| Crystal | Space group | Functional | Fröhlich binding energy for holes [meV] | Fröhlich binding energy for electrons [meV] |
|---|---|---|---|---|
| 1T-HfSe2 | P-3m1 | r²SCAN | 30 | 31 |
| B1 calcium sulphide | - | r²SCAN | 83 | 67 |
| Cd1 Mg2 Te3 | #9 | r²SCAN | 31 | 14 |
| 3R-molybdenum ditelluride | #160 | r²SCAN | 3 | 2 |
| Ge1 In1 Te3 | #162 | r²SCAN | 10 | 8 |
| Ge1 Hf3 O8 | #121 | r²SCAN | 258 | 207 |
| stannite-type Cu2HgGeS4 | - | r²SCAN | 13 | 5 |
| Be1 Cu2 S4 Si1 | #121 | r²SCAN | 31 | 25 |
| rutile SnO2 | P42/mnm | r²SCAN | 188 | 72 |
| β-MgMoO4 | C2/m | r²SCAN | 343 | 349 |
| O8 Sr6 Ti1 | #225 | r²SCAN | 282 | 233 |
| chalcopyrite MgSiAs2 | I-42d | r²SCAN | 10 | 10 |